| compound | symmetry | theory | mean atomic volume [Å³/atom] |
|---|---|---|---|
| ZrTa2SiC4 | R3m | GGA-PBEsol | 10.8 |